Calculated properties

* orthorhombic WCr2Pt8 in Immm, no. 71: DFT-r2SCAN field gradient's asymmetry (W) 0.06, field gradient's asymmetry (Cr) 0.75
* La6Fe2Cu in Immm: DFT-r2SCAN Curie temperature 549 K
* monoclinic Ca3AuSb in P21/m, no. 11, 197Au Mössbauer parameters: r²SCAN+rVV10 quadrupole splitting (Au) -1.95 mm/s, field gradient Vzz (Au) -16.8 ×10²¹ V/m², field gradient's asymmetry (Au) 0.75
* Ge4As2Te7 (0001) on top of ZnGeO3 (0001): r²SCAN+rVV10 interface dipole -0.79 eV
* Rb2NaMnO4 in P21/m: r²SCAN + spin-orbit coupling orbital moments (spins along [1 0 0.11], Mn) -0.021 μB
* C in Fd-3m, neutral C vacancy, C-rich: DFT-r2SCAN formation energy 6.2 eV; vs experiment: C (graphite, P63/mmc): vacancy formation energy 7 eV (for C)
* film of a-TiO2 on InAs: DFT-r2SCAN (remark: a learned potential made the glass; this method failed its lab check) insulator density 3.211 g/cm³, insulator's optical permittivity 4.547
* tetragonal CuAl3P2Se2 in P-4m2, no. 115: DFT-r2SCAN largest Pockels coefficient 0.39 pm/V, largest n3r 7.63 pm/V, largest n3r over the permittivity along the field 0.83 pm/V
* orthorhombic CrFeRuGa in Imm2, no. 44, 99Ru Mössbauer parameters: DFT-r2SCAN isomer shift against Ru metal (Ru) -0.23 mm/s, quadrupole coupling (Ru) 0.28 mm/s, field gradient Vzz (Ru) 3.55 ×10²¹ V/m², field gradient's asymmetry (Ru) 0.32
* anti-Ruddlesden-Popper Sr4Sb2O in I4/mmm: HSE06 + spin-orbit coupling undoped carriers of each sign (600 K) 4.6e+13 per cm³
* orthorhombic Cu2SnTe3 in Imm2, no. 44: r²SCAN+rVV10 rms displacement along one axis at 298 K (Cu) 0.132 Å, rms displacement along one axis at 298 K (Sn) 0.113 Å, rms displacement along one axis at 298 K (Te) 0.111 Å
* tetragonal WFe2Pt3 in P4/mmm, no. 123: r²SCAN + spin-orbit coupling orbital moments (spins along c, Fe) 0.064 μB, orbital moments (spins along a, Fe) 0.053 μB
* KAu2PuBr8 in P-1: r²SCAN+rVV10 quadrupole coupling size (Au) 321 MHz, highest NQR line (Au) 162 MHz
* Sr2Si5N8 in Pmn21: DFT-r2SCAN (remark: signs depend on the cell's orientation) second-harmonic coefficient (d33) 0.12 pm/V
* hexagonal SrCuSb in P63/mmc, no. 194, negative charge carriers (e⁻): r²SCAN + spin-orbit coupling (remark: The undoped crystal's own electrons and holes change the coefficient by 10 μV/K or more up to 10²⁰ per cm³ at 300 K, up to 10²⁰ at 600 K and up to 10²¹ at 900 K, and the second set's often at heavier doping and lower temperature too. Those values, of which some even have their sign reversed, hang on the overlap, and on giving electrons and holes the same relaxation time. r2SCAN can close a real gap. HSE06 gives these bands a gap of 0.23 eV) Seebeck coefficient at 600 K (doping 1e+19 per cm³) -8 μV/K
* triclinic C44H32 in P-1, no. 2: r²SCAN+rVV10 shifted to the HSE06 gap onset of direct absorption at 10 per μm 1.71 eV
* PbSe (100)/GaS (0001) interface: r²SCAN+rVV10 with HSE06 band edges (remark: this method missed its lab check) conduction offset (film less substrate) -0.47 eV
* film of a-AlN on GaSb: DFT-r2SCAN (remark: a learned potential made the glass; this method failed its lab check) insulator density 2.978 g/cm³, insulator's optical permittivity 4.407
* I41md NbP(001) on R-3m PtTe(0001): r²SCAN+rVV10 (remark: the work of separation and contact potential missed their lab checks) work of separation 0.85 J/m², contact potential -0.17 eV
* hexagonal Hf6IrAl2 in P-62m, no. 189, 193Ir Mössbauer parameters: DFT-r2SCAN quadrupole splitting (Ir) 7.81 mm/s, field gradient Vzz (Ir) 50.6 ×10²¹ V/m², field gradient's asymmetry (Ir) 0.00
* tetragonal RhPd2 in I4/mmm, no. 139: r²SCAN + spin-orbit coupling magnetic anisotropy constant 0.41 MJ/m³, magnetic anisotropy energy 0.11 meV per magnetic atom, magnetic anisotropy field 1.8 T
* double perovskite strontium magnesium molybdate in I4/m, no. 87, Li substitutional on Mg, in the growth limit that most favours this defect: r²SCAN with HSE06 band edges formation energy with Fermi level at valence band top (charge +1) 0.28 eV
* tetragonal Fe5RhIr2 in I4/mmm, no. 139: DFT-r2SCAN field gradient Vzz (Ir) -3.89 ×10²¹ V/m², field gradient's asymmetry (Ir) 0.34, quadrupole coupling size (Ir) 76.8 MHz, highest NQR line (Ir) 39.1 MHz
* tetragonal LaAu2Zn6 in P4/mmm, no. 123: DFT-r2SCAN quadrupole coupling size (Au) 148 MHz, highest NQR line (Au) 74.0 MHz